PdCu₂(001) surface (I4/mmm), slab thickness = 4.5 Å
functional: DFT (r2SCAN)
surface formation energy: 1.82 J/m^2

Pb₂Cd₂SnSe₅(112̄0) surface (R3̄m), slab thickness = 6.3 Å
functional: SevenNet-0 (machine-learned potential)
surface formation energy: 0.31 J/m^2

RbICl (Cmcm)
functional: r2SCAN+rVV10
remark: doubtful: the cell and its end members may not have kept one structure
energy of mixing ΔE_mix (reference states: RbCl₂ and RbI₂, both in space group I4/mmm): -7.832 meV per atom

ordered Ga₀.₅Al₀.₅Sb (I4̄2d), Sn at the Sb position, substituted fraction x = 1/16
functional: DFT (r2SCAN)
length of lattice vector a: 6.142 angstrom
cell length c: 12.38 angstrom
⟨d_NN⟩ (dopant site, 4-fold coordination): 2.646 angstrom
volumetric strain based on volume per atom: 0.083 %

HfPtPd₂ (P4/mmm), Cu at the Pd position, doped with 25% copper
functional: DFT (LDA)
DOS near E_F (about ±0.4 eV): 0.712 states/eV per atom

Ta₃Nb₈ (C2/m)
functional: DFT (r2SCAN)
length of lattice vector a: 13.58 angstrom
lattice constant b: 4.670 angstrom
cell length c: 7.217 angstrom

rock-salt CaPo
functional: GAM
shear modulus (VRH average): 17.07 GPa
Young's modulus E in the Hill approximation: 42.54 GPa
C11: 57.16 GPa
C12: 13.27 GPa
C44: 14.42 GPa
Hill-averaged Poisson ratio: 0.246

Nb₁₂Al₃Sn (Pmmm), neutral Nb monovacancy (site 2 of 5), 32-atom supercell, referenced to the pure elements
functional: DFT (PBEsol)
defect formation enthalpy ΔH_f: 2.13 eV

TaIr (Pmma), W at the Ir position (site 1 of 2), doped with 8.33% tungsten
functional: DFT (r2SCAN)
length of lattice vector a: 13.74 angstrom
lattice constant b: 2.917 angstrom
cell length c: 4.793 angstrom
⟨d_NN⟩ (dopant site, 12-fold coordination): 2.870 angstrom
volumetric strain based on volume per atom: 0.970 %

Ni₃Sn₂Sb₂ (Cm)
functional: DFT (PBEsol)
incompressibility: 113 GPa

L10 AuCu (P4/mmm), Mo substituting for Cu, 1 in 16
functional: DFT (r2SCAN)
substitution energy E_sub: 1.95 eV

AcSbOSe₂ (P4/nmm), 2D slab, layer number N = 1
functional: HISS
IP: 5.40 eV

Fe4IrAl5, (110) film, about 8 Å thick, with Zn for the outermost Al
functional: HSE12
DOS near E_F (about ±0.2 eV): 0.217 states/eV per atom
spin polarization around the Fermi energy: -1.16 %
largest on-site spin moment: 3.149 Bohr magnetons

WC-type HfS(112̄0) surface (P6̄m2), slab thickness = 10.1 Å
functional: DFT (r2SCAN)
surface formation energy: 2.04 J/m^2

LaRhNiGa2 (P4/nmm), (100) surface, 8.5 Å film
functional: r2SCAN+rVV10
work function φ: 3.94 eV

TaW3Se6Te2 (P-6m2), Fe substituting for W (next to 3 Se and 3 Te), 1 in 9
functional: PET-OMat-S (machine-learned potential)
remark: doubtful: it includes the strain energy of another functional's geometry
substitution energy E_sub: 1.11 eV

FeCoPdNi (P4mm), (110) surface, 5.4 Å film
functional: vdW-DF-C09
net magnetization: 1.46 μB/atom

Ir4Sb3AsS4 (R3)
functional: DFT (PBEsol)
V/N: 17.7 Å³ per atom

15R-SiC (R3m)
functional: optB86b-vdW
theoretical largest energy gap near the Fermi level: 1.988 eV
theoretical energy separation between the highest filled and lowest empty states: 1.988 eV
measured: band gap = 2.99 eV (15R, indirect, exciton gap)

In₂Ga₃Al₃Sb₈ (P1), neutral In monovacancy (site 1 of 2), periodic cell with 32 atoms
functional: r2SCAN+D3(BJ)-ATM
theoretical largest energy gap near the Fermi level: 0.298 eV
theoretical energy separation between the highest filled and lowest empty states: 0.000 eV

Fe₂Ni₇ (P3̄1m), Co at the Ni position (next to 6 Fe and 6 Ni), substituted fraction x = 1/21
functional: DFT (r2SCAN)
DOS near E_F (about ±0.4 eV): 0.884 states/eV per atom
spin polarization around the Fermi energy: -67.16 %
net magnetic moment of the simulation cell (spin only): 33.02 Bohr magnetons
largest on-site spin moment: 2.989 Bohr magnetons

Ni(111) surface (Fm3̄m), slab thickness = 12.0 Å
functional: EAM (force field)
surface formation energy: 1.62 J/m^2
measured: Ni (Fm-3m): mean surface energy = 2.28 J/m² (crystal-vapor)

Mg₂GaGe(010) surface (P2₁/m), slab thickness = 6.0 Å
functional: SOGGA
theoretical band gap: 0.00 eV

Ti₄MoCo₃(110) surface (P4/mmm), slab thickness = 4.3 Å
functional: DFT (PBEsol)
surface formation energy: 2.22 J/m^2

Au3Sn2 (Fdd2)
functional: DFT (LDA)
remark: doubtful: it includes the strain energy of another functional's geometry
ΔH_f: -0.07 eV/atom

RhCo₂ (Fd3̄m), Pd at the Rh position, substituted fraction x = 1/8
functional: PBEsol+DMFT
highest long-lived on-site d-electron moment in the paramagnetic (PM) phase: 0.944 Bohr magnetons
largest equal-time local magnetic moment of any d shell: 1.667 Bohr magnetons

TaNb2Mo3 (P4/mmm), (110) surface, 9.0 Å film
functional: DFT (PBEsol)
work function φ: 4.54 eV

In₇FeP₈ (P4̄m2), two solute atoms far from each other
functional: HSE12
remark: doubtful: it includes the strain energy of another functional's geometry
pair association energy (negative favors association): 0.005 eV

ScBi₃Se₆ (P2₁/m)
functional: DFT (PBEsol)
aggregate shear-wave velocity V_S: 1.352 km/s
Debye temperature from elastic constants: 151.4 K

Au₂SiTe₄(101) surface (I4̄2m), slab thickness = 5.2 Å
functional: r2SCAN+SOC
remark: doubtful: it includes the strain energy of another functional's geometry
surface formation energy: 0.21 J/m^2

Ga₃Al₂BAs₆ (P1), Hg at the Al position (site 1 of 2), substituted fraction x = 1/4
functional: r2SCAN+rVV10
substitution energy E_sub: 2.12 eV

Ta₅NbMo₆ (Immm)
functional: hybrid DFT (HSE06)
DOS near E_F (about ±0.4 eV): 0.651 states/eV per atom